Simulation summary

At the RS-DDH level, cubic barium zirconate shows a computed width of the largest electronic gap close to EF of 5.274 eV and a computed E_LUMO − E_HOMO of 5.274 eV. Experimentally, it has a band gap of 5.33 eV (cubic perovskite).

According to HSE, a substitutional H impurity at the O site (site 3 of 4) in triclinic Ag2CuAsO4 (P1, triclinic) (sublattice concentration 1/16) (remark: doubtful) has a computed width of the largest electronic gap close to EF of 1.548 eV.